With r2SCAN+rVV10, we obtain for the (301) surface of YBO3 (Pnma) a γ_surf of 1.1 J m⁻².